an isolated neutral N–Cd atom pair (collision: head-on, energy: CM frame, electronic state: lowest found) was studied in scalar-relativistic LDA (remark: not checked against measurements), where its r_min at 1000 eV equals 0.4395 angstrom and its r_min at 3000 eV equals 0.283 angstrom.

Within r²SCAN+rVV10//rev-vdW-DF2, atomic O adsorbed on Rh(111) precovered with 4.0 C per nm² (1.01 nm² cell) (remark: the same calculation in rev-vdW-DF2 missed its lab check on clean surfaces; the slab's lower magnetic state isn't used) is found to have an energy of formation from H₂O(g) and H₂(g) of 0.52 eV and a shift in adsorption energy vs. the clean surface (positive if weaker) of 0.35 eV.